* Ti3Ir2Zn3 (space group P-62m), neutral Zn interstitial, 24-atom cell: HSEsol density of states N(E) averaged over approximately E_F ± 0.4 eV 0.420 states/eV per atom
* InGa6P7 (space group R3m), neutral Ga vacancy (site 6 of 6), 42-atom cell: SCAN+rVV10 (remark: doubtful: the moment doesn't fit the electron count, so bands are partly filled on this k-mesh) total spin moment m_s of the cell 2.111 Bohr magnetons, maximum site-projected spin moment 0.242 Bohr magnetons
* (110) Cu2AgLa8 surface (space group C2/m), 14.9 Å thin film: HSE06 hybrid DFT calculated band gap 0.00 eV
* V2Ru2Ga (space group Cmcm), (010) surface, 10.6 Å film: optB86b-vdW work function φ 5.16 eV
* chalcopyrite cadmium germanium diarsenide, Sr substituting for Cd, 1/8 substitution: DFT (PBEsol) energy of substitution -0.45 eV
* Cs2CrF6, (110) film, about 13 Å thick, with Cl for the outermost F: DFT (PBEsol) work function φ 6.25 eV
* LuB2C (space group Pbam), Ge substituting for C, 1/8 substitution: HSE06 hybrid DFT (remark: doubtful: it includes the strain energy of another functional's geometry) energy of substitution 3.85 eV
* (010) MoWLa2C3 surface (space group Cm), 8.5 Å thin film: HISS density of states N(E) averaged over approximately E_F ± 0.2 eV 0.316 states/eV per atom
* hafnium(IV) oxide (space group P42/nmc), Fe substituting for Hf, 1/16 substitution: r2SCAN meta-GGA total spin moment m_s of the cell 4 Bohr magnetons, maximum site-projected spin moment 3.226 Bohr magnetons
* (010) NaHClBr surface (space group Cm), 8.8 Å thin film: GW (G₀W₀@r2SCAN) (remark: doubtful) calculated E_g (direct) 8.229 eV
* Ag2GeS2Se (space group Cmc21): HSE06 hybrid DFT heat of formation -0.30 eV atom⁻¹
* W31Pd (space group Fm-3m): HSE06 hybrid DFT density of states N(E) averaged over approximately E_F ± 0.4 eV 0.363 states/eV per atom
* Al4Ag3MgSr2 (space group P-4m2), neutral Ag interstitial, 30-atom simulation cell: v2-sregTM density of states N(E) averaged over approximately E_F ± 0.4 eV 0.495 states/eV per atom
* Rb2AgNbS4 (space group Fddd), (100) surface, 5.8 Å film: r2SCAN meta-GGA surface energy 0.95 J/m2
* (010) Ga2PdY surface (space group Cmcm), 10.0 Å thin film: DFT (PBEsol) density of states N(E) averaged over approximately E_F ± 0.2 eV 0.522 states/eV per atom
* antiperovskite AlCe3C, Zn substituting for Al, 1/8 substitution: PBEsol+SOC (remark: doubtful) total spin moment m_s of the cell 7.166 Bohr magnetons
* AlAg2Y3 (space group P4/mmm), Pb substituting for Ag, 1/8 substitution: DFT (PBEsol) density of states N(E) averaged over approximately E_F ± 0.4 eV 0.773 states/eV per atom
* bismuth thiobromide (space group P21/m): HSE06+D3(BJ) calculated largest energy gap near the Fermi level 2.076 eV, calculated occupied-unoccupied gap 2.076 eV [measured: BiSBr (Pnma): optical gap 1.96 eV (optical absorption)]
* (100) IrFe3 surface (space group Pmmn), 4.0 Å thin film: DFT (PBEsol) net spin moment 1.85 Bohr magnetons per atom
* MgCa2Ba (space group P4mm): PET-OMat-S (machine-learned potential) heat of formation -0.01 eV atom⁻¹
* (11-20) Y2Cs2S3Te surface (space group P3m1), 8.3 Å thin film: HSE06 hybrid DFT surface energy 0.40 J/m2
* ZrNi2Si2 (space group P4/nmm), (100) surface, 5.7 Å film: DFT (PBEsol) surface energy 2.20 J/m2
* (100) InHg2CsSe4 surface (space group I222), 13.7 Å thin film: HSE06 hybrid DFT calculated band gap 2.63 eV
* beta-sodium metagallate: HSE03 calculated band gap 4.40 eV